Calculated properties

crystal; case; method; remark; net Nb gain per ALD cycle at a substrate temperature of 300 °C [atoms/nm²]; net Si gain per ALD cycle at a substrate temperature of 300 °C [atoms/nm²]
thermal ALD of NbSi2 on Si-terminated NbSi2(10-12) from NbH3Cp2, then SiH2Cl2; doses: 10 Pa for 2 s then 100 Pa for 10 s, with 5 s purges; a mean-field microkinetic model on optB88-vdW//rev-vdW-DF2 (worse than guessing on published processes); "this model missed its lab check; the model has no sink for the precursor's carbon, so any that stays limits growth; some by-products' volatility is assumed; saturation is unsure, as dense layers rebuild the surface; no growth of NbSi2, with solid SiC favoured; that may be false, as this functional puts deposition too far uphill; not yet steady"; -0.078; -0.16